Calculations on a substitutional Sr impurity at the Al site in alpha-alumina [R-3c] (q = -1, with off-site relaxation of the strontium atom) with HSE06 (partly with r²SCAN force constants) + T-matrix (remark: not checked against measurements; the defect's scattering is probably a little low; a charged defect's resonance can depend on the cell's size) yield a lowest resonant phonon-scattering frequency (sharp or broad, from the scattering phase shifts) of 3.7 THz.
Calculations on RhCl(CO) adsorbed on Si-terminated MnP-structured RhSi(011) (b < a < c) precovered with 3.8 Cl nm⁻² (A = 1.58 nm²) with r²SCAN+rVV10//rev-vdW-DF2 (remark: the same calculation in rev-vdW-DF2 missed its lab check on clean surfaces) yield a formation energy (against Rh(s), CH4(g), H2O(g), HCl(g) and H2(g)) of 0.41 eV.
With HSE06 on r²SCAN geometries, we obtain for an H atom (neighbours Zn at 1.56 Å (which has 3 O); nearest O at 2.53 and 2.81 Å) at an O vacancy holding two H (charge 0; as two H on metals; the missing O was bonded to 3 In and 1 Zn; nearest metals In at 2.0 Å, In at 2.1 Å, Zn at 2.5 Å, In at 2.6 Å and Zn at 3.2 Å) in amorphous In-Ga-Zn oxide (In:Ga:Zn = 2:1:3) (remark: such values missed their lab check, which had only other elements; a learned potential made the glass) a quadrupole coupling C_Q of ²H of 0.069 MHz and a field-gradient asymmetry η of 0.03.
Calculations on S on C's site at the quadruple Shockley stacking fault (4,4) on (0001) in SiC [P63mc] (4H polytype, Zhdanov numbers counted towards the Si face, charge 0, relative to its hexagonal site in the bulk) with HSE06 on r²SCAN geometries (VASP) (remark: not checked against measurements; the charge may not stay on the guest; a lower structure may be missing) yield a site energy (0.9 Å from the fault's middle towards the cation face, in hexagonal stacking) of -0.273 eV, a site energy (1.6 Å from the fault's middle towards the anion face, in cubic stacking) of -0.287 eV and a site energy (3.5 Å from the fault's middle towards the cation face, in cubic stacking) of -0.584 eV.
Calculations on substitutional Cu (Ni site) at the (111) twin boundary of NiSi in the MnP structure (0.88 solutes per nm² of boundary) with r2SCAN meta-GGA (remark: not checked against measurements) yield a segregation energy from the same sort of site in bulk NiSi (negative if bound) (most stable site) of -0.54 eV.
With HSE06 on r²SCAN geometries, we obtain for a Ga atom (bonded to 5 O; 4.00 Å from the defect) at an O vacancy (charge +2; the missing O was bonded to 3 Ga; nearest metals Ga at 1.9 Å, Ga at 2.2 Å, Ga at 2.9 Å, Ga at 3.0 Å and Ga at 3.2 Å) in non-crystalline Ga<sub>2</sub>O<sub>3</sub> (remark: such values missed their lab check; a learned potential made the glass; includes a lasting rearrangement of the glass) a quadrupole coupling C_Q of ⁷¹Ga of 8.5 MHz.
With HSE06 hybrid DFT, we obtain for W on Hf's site near the interface of monoclinic HfO2(001) on amorphous SiO2 (interface 2, 1.1 Å deep in monoclinic HfO<sub>2</sub>, 7 bonds to O) (remark: one site in one model; this method missed its lab check) a transition level above valence band of monoclinic HfO2 (+2/+1) of 3.10 eV, a transition level below conduction band of monoclinic HfO2 (+2/+1) of 2.58 eV, a transition level above valence band of amorphous SiO2 (+2/+1) of 3.71 eV, a transition level below conduction band of amorphous SiO2 (+2/+1) of 3.76 eV, a transition level above valence band of monoclinic HfO2 (+1/0) of 3.76 eV and a transition level below conduction band of monoclinic HfO2 (+1/0) of 1.93 eV.
With HSE06 hybrid DFT, we obtain for a substitutional Mn impurity at the Ga site next to an interstitial F atom in wurtzite gallium nitride (charge 0, spin 3/2, about Cs symmetry, nucleus: Ga with 4 N at 1.94 to 1.98 Å, 3.22 Å from the atom with the most spin) a quadrupole coupling eQVzz/h of ⁶⁹Ga of 8.58 MHz, a field-gradient asymmetry η of 0.20, a net spin on the atom (in its Voronoi cell) of 0.009 electrons, a net s spin on the atom (in its PAW sphere) of 0.004 electrons and a net p spin on the atom (in its PAW sphere) of 0.007 electrons.